First-principles data

- Mo4Rh2Ir3 [C2/m]: r2SCAN meta-GGA electrons per atom (filled shells, Mo 4d) 5.1, band centre from the Fermi level (filled shells, Mo 4d) -3.02 eV, electrons per atom (filled shells, Rh 4d) 8.2, band centre from the Fermi level (filled shells, Rh 4d) -3.27 eV, electrons per atom (filled shells, Ir 5d) 7.8, band centre from the Fermi level (filled shells, Ir 5d) -3.60 eV
- GaSc₄SbO [Cmcm]: r2SCAN meta-GGA net magnetic moment 0.20 μB per atom
- La4Ga3 [R-3m]: r2SCAN meta-GGA wavelength (dip in reflectance) 520 nm, reflectance (dip in reflectance) 55 %
- PtPdLa₂ [Amm2]: r2SCAN meta-GGA states at Fermi level with spin-orbit coupling 0.72 per eV per atom
- Ba₃SbO₆ [R-3]: r2SCAN meta-GGA calculated band gap with spin-orbit coupling 0.00 eV
- SnAuLa₄ [P2₁/m]: r2SCAN meta-GGA plasma frequency 1.98 eV, rms Fermi velocity 2.26 ×10⁵ m/s, resistivity times mean free path 30.4 ×10⁻¹⁶ Ω m², lowest plasma frequency 1.87 eV, highest plasma frequency 2.15 eV, resistivity times mean free path along best axis 26.5 ×10⁻¹⁶ Ω m²
- Cr₃Si₄ [I4/mmm]: r2SCAN meta-GGA colour CIELAB (L*) 72, colour CIELAB (a*) 0.00, colour CIELAB (b*) 0.00, colour CIELAB (C*) 0.00
- Sb2Se3 [Fdd2]: r²SCAN+rVV10 shifted to the HSE06 gap calculated onset above band gap 0.01 eV, onset of direct absorption at 10 per μm 1.00 eV, direct absorption at 589 nm 46 per μm, efficiency of an ideal solar cell 0.5 μm thick by direct absorption 16.3 %